Simulation summary

hexagonal Co1 Ga1 Zr1 [P-62m, no. 189], dilute solid solution of aluminum by r2SCAN (remark: it replaces Ga; with a chemical potential of -0.96 eV for the replaced atom) => heat of solution from its element -0.91 eV
Heusler Co2MnSi [Fm-3m], dilute Au solute by r2SCAN (remark: it replaces Co; with a chemical potential of -0.57 eV for the replaced atom) => heat of solution from its element 1.10 eV
Ti2AlC MAX phase [P63/mmc], dilute F solute on C's site by r2SCAN (remark: with a chemical potential of -2.12 eV for the replaced atom) => heat of solution from its element -3.41 eV
tetragonal Ga1 Ru5 Sc2 Si2 [P4/mbm, no. 127], dilute solid solution of magnesium by r2SCAN (remark: it replaces Sc; with a chemical potential of -1.54 eV for the replaced atom) => heat of solution from its element 0.12 eV
TiW3 [Fm-3m], dilute V solute by r2SCAN (remark: it replaces Ti; with a chemical potential of 0.0 eV for the replaced atom) => heat of solution from its element -0.19 eV
L21 Co2MnAl, dilute solid solution of tin by r2SCAN (remark: it replaces Al; with a chemical potential of -1.0 eV for the replaced atom) => heat of solution from its element 0.14 eV
delta-Sb2Te, dilute solid solution of selenium by r2SCAN+rVV10 (remark: it replaces Te; with a chemical potential of -0.22 eV for the replaced atom) => heat of solution from its element -0.41 eV
A15 wolfram, dilute solid solution of bismuth by r2SCAN (remark: it replaces W) => heat of solution from its element 3.73 eV, change of volume 5.7 Å³ per solute atom, strongest binding with a neighbouring vacancy 1.24 eV
MnPt [P4/mmm], dilute Sb solute by r2SCAN (remark: it replaces Mn; with a chemical potential of -1.23 eV for the replaced atom) => heat of solution from its element 1.01 eV
tetragonal In5 Pr1 Rh1 [P4/mmm, no. 123], dilute solid solution of silicon by r2SCAN (remark: it replaces In; with a chemical potential of -0.39 eV for the replaced atom) => heat of solution from its element 0.28 eV
orthorhombic Ga1 Pt2 Zr1 [Cmcm, no. 63], dilute solid solution of barium by r2SCAN (remark: it replaces Zr; with a chemical potential of -1.97 eV for the replaced atom) => heat of solution from its element 1.08 eV
orthorhombic Cr1 Ni1 P1 [Pnma, no. 62], dilute solid solution of cobalt by r2SCAN (remark: it replaces Ni; with a chemical potential of -0.69 eV for the replaced atom) => heat of solution from its element -0.45 eV
B33 titanium nickelide, dilute solid solution of arsenic by r2SCAN (remark: it replaces Ni; with a chemical potential of -0.76 eV for the replaced atom) => heat of solution from its element -1.30 eV
Ni3N [P6322], dilute Au solute by r2SCAN (remark: it replaces Ni; with a chemical potential of 0.0 eV for the replaced atom) => heat of solution from its element 1.75 eV
orthorhombic B1 Ir1 Pd1 [Fdd2, no. 43], dilute solid solution of zinc by r2SCAN (remark: it replaces Pd; with a chemical potential of -0.4 eV for the replaced atom) => heat of solution from its element -0.86 eV
CuAu-type NiPt, dilute solid solution of copper by r2SCAN (remark: it replaces Ni; with a chemical potential of -0.16 eV for the replaced atom) => heat of solution from its element -0.27 eV
orthorhombic ordered TiGe1.5Si0.5 [Pmma, no. 51], dilute solid solution of phosphorus by r2SCAN (remark: it replaces Si; with a chemical potential of -0.27 eV for the replaced atom) => heat of solution from its element -0.23 eV
tetragonal LaAlGe (lanthanum aluminum germanide) [I4_1md, no. 109], dilute solid solution of gallium by r2SCAN (remark: it replaces Ge; with a chemical potential of -1.18 eV for the replaced atom) => heat of solution from its element -1.05 eV
ZrBe2 [P6/mmm], dilute Mo solute by r2SCAN (remark: it replaces Zr; with a chemical potential of 0.0 eV for the replaced atom) => heat of solution from its element 0.42 eV
Td-tungsten(IV) telluride, dilute solid solution of copper by r2SCAN+rVV10 (remark: it replaces W; with a chemical potential of -0.34 eV for the replaced atom) => heat of solution from its element 1.31 eV
tetragonal Ba1 Nb4 O6 [P4/mmm, no. 123], dilute solid solution of chromium by r2SCAN (remark: it replaces Nb; with a chemical potential of -0.21 eV for the replaced atom) => heat of solution from its element 0.77 eV
trigonal Ta2N (tantalum heminitride) [P-31m, no. 162], dilute Hf substituting for Ta by r2SCAN (remark: with a chemical potential of -0.39 eV for the replaced atom) => heat of solution from its element -1.07 eV
cubic HfB12 (hafnium dodecaboride) [Fm-3m, no. 225], dilute Zr substituting for Hf by r2SCAN (remark: with a chemical potential of -3.21 eV for the replaced atom) => heat of solution from its element -3.64 eV
cubic Ge1 Pt1 Sr1 [P2_13, no. 198], dilute solid solution of arsenic by r2SCAN (remark: it replaces Ge; with a chemical potential of -1.19 eV for the replaced atom) => heat of solution from its element -1.59 eV
cubic Ta1 W1 [Fd-3m, no. 227], dilute solid solution of aluminum by r2SCAN (remark: it replaces Ta; with a chemical potential of -0.03 eV for the replaced atom) => heat of solution from its element 0.01 eV
ε-cobalt monosilicide, dilute solid solution of yttrium by r2SCAN (remark: it replaces Si; with a chemical potential of -0.96 eV for the replaced atom) => heat of solution from its element 2.52 eV
MnAl12 [Im-3], dilute Sn solute by r2SCAN (remark: it replaces Al; with a chemical potential of 0.0 eV for the replaced atom) => heat of solution from its element 0.78 eV
W2N [P63/mmc], dilute O solute on N's site by r2SCAN (remark: with a chemical potential of -0.96 eV for the replaced atom) => heat of solution from its element -1.59 eV
rhombohedral elemental antimony [R-3m, no. 166], dilute solid solution of germanium by r2SCAN+rVV10 (remark: it replaces Sb) => heat of solution from its element 0.26 eV, heat of solution at saturation 0.26 eV, change of volume -11.6 Å³ per solute atom
L12 FePt3, dilute solid solution of nickel by r2SCAN (remark: it replaces Pt; with a chemical potential of -0.27 eV for the replaced atom) => heat of solution from its element -0.14 eV
Y3Rh2Si3 [Cmcm], dilute Fe solute by r2SCAN (remark: it replaces Rh; with a chemical potential of -1.49 eV for the replaced atom) => heat of solution from its element 0.18 eV
hexagonal graphite (carbon), dilute solid solution of rhodium by r2SCAN+rVV10 (remark: it replaces C) => heat of solution from its element 5.05 eV, heat of solution at saturation 5.05 eV, change of volume 5.3 Å³ per solute atom, strongest binding with a neighbouring vacancy 6.54 eV